{"formula": "Ru (0001), bare", "case": "reaction Hf(NMe2)4 → Hf(NMe2)3* + NMe2* (Hf(NMe2)4 = tetrakis(dimethylamido)hafnium) at a full inhibitor layer of hexamethyldisilazane (bound by SiMe3(NHSiMe3) → Si2C6H18N* + ½ H2; 1.9 per nm²), 1.57 nm² surface unit cell, gas-phase pressure of 10 Pa", "xc": "transition-state theory on r²SCAN+rVV10", "remark": "not checked against measurements; an unconfirmed saddle; the inhibitors move aside, over an unknown barrier; with estimated vibrations", "log10 of the pre-exponential factor for the reaction from the adsorbed state in s⁻¹ at 250 °C": 8.6, "log10(k/s⁻¹) from the adsorbed state at 250 °C": -2.3}
{"formula": "amorphous SiO2 with 4.1 OH per nm²", "case": "reaction O-[C6H15Si]* + Ru(EtCp)2 → O-Ru(EtCp)* + [C6H15Si]EtCp (Ru(EtCp)2 = bis(ethylcyclopentadienyl)ruthenium) at a full inhibitor layer of butyl(dimethylamino)dimethylsilane (bound by SiMe2(nBu)(NMe2) + H* → SiC6H15* + C2H7N; 2.1 per nm²), 1.45 nm² cell, gas at 10 Pa", "xc": "transition-state theory on r²SCAN+rVV10", "remark": "not checked against measurements; from a constrained structure, not a true saddle; one patch of a glass that a learned potential made; the slab has a lower form; with estimated vibrations", "log10 of the pre-exponential factor for the reaction from the adsorbed state in s⁻¹ at 250 °C": 11.1, "log10(k/s⁻¹) from the adsorbed state at 250 °C": -30.9}
{"formula": "bare TiN(100) slab", "case": "reaction Ru(PhEt)(Et-chd) → Ru(PhEt)* + Et-chd* (Ru(PhEt)(Et-chd) = (1-ethyl-1,4-cyclohexadiene)(ethylbenzene)ruthenium) at a full inhibitor layer of butylphosphonic acid (bound by BuPO3H2 → PC4H10O3* + ½ H2; 5.6 per nm²), less one molecule per cell,, 1.78 nm² surface unit cell, gas-phase pressure of 10 Pa", "xc": "transition-state theory on r²SCAN+rVV10", "remark": "not checked against measurements; a surface atom is drawn up, over an unknown barrier; from a constrained structure, not a true saddle; its electronic state is in doubt; with estimated vibrations", "log10 of the pre-exponential factor for the reaction from the adsorbed state in s⁻¹ at 250 °C": 13.9, "log10(k/s⁻¹) from the adsorbed state at 250 °C": -67.8}
{"formula": "W (110), bare", "case": "reaction Mo(NtBu)2(NMe2)2 → Mo(NtBu)(NMe2)2* + NtBu* (Mo(NtBu)2(NMe2)2 = bis(tert-butylimido)bis(dimethylamido)molybdenum) at a full inhibitor layer of butanal (bound by butanal → C4H7O* + ½ H2; 4.0 per nm²), less one molecule per cell,, 1.48 nm² surface unit cell, gas-phase pressure of 10 Pa", "xc": "transition-state theory on r²SCAN+rVV10", "remark": "not checked against measurements; an unconfirmed saddle; its electronic state is in doubt; with estimated vibrations", "log10 of the pre-exponential factor for the reaction from the adsorbed state in s⁻¹ at 250 °C": 9.2, "log10(k/s⁻¹) from the adsorbed state at 250 °C": -10.8}